First-principles data

Within GGA-PBEsol, 2H-AlP (pressurized to 6 GPa) (remark: without LO-TO splitting) is found to have an ω_max(Γ) of 467 cm^-1. Within r²SCAN, ordered Sn₀.₄Si₀.₄Ge₀.₂ in R3m (-2.4% [0001] uniaxial strain, lateral dimensions fixed) (remark: without LO-TO splitting) is found to have an ω_max(Γ) of 420 cm^-1. Within rVV10, SnBrI₃ in P2₁ (pressurized to 4 GPa) (remark: without LO-TO splitting) is found to have an ω_max(Γ) of 246 cm^-1. ZrK₂Cl₂I₄ in C2/m was studied in GGA-PBEsol (remark: without LO-TO splitting), where its ω_max(Γ) equals 314 cm^-1.